Computed values

r2SCAN on r2SCAN+rVV10 geometries run on bare Mo(110) surface, intact adsorbed Hf(NEt2)4, adsorbate coverage of 0.65 per nm² finished: work function Φ of the adsorbate/substrate system = 3.03 eV